Simulation summary

formula, symmetry, theory, remark, ΔE_mix vs. Pm NbPtS3Se and Pm NbPtS3Te [meV atom⁻¹]
Nb2Pt2S6TeSe, Cm, LDA, doubtful: it includes the strain energy of another functional's geometry, 1.432